First-principles data

Ga₂InAs₃ in Imm2, no. 44
functional: PET-OMat-S (machine-learned potential)
bulk modulus: 55 GPa

V₂Mg₄O₉ in P3̄c1, no. 165
functional: PET-MAD-S 1.6 (machine-learned potential)
bulk modulus: 161 GPa

awaruite (FeNi₃)
functional: DFT-LDA
bulk modulus: 269 GPa

Ga₃La in Pm3̄m, no. 221
functional: LDA+U
bulk modulus: 73 GPa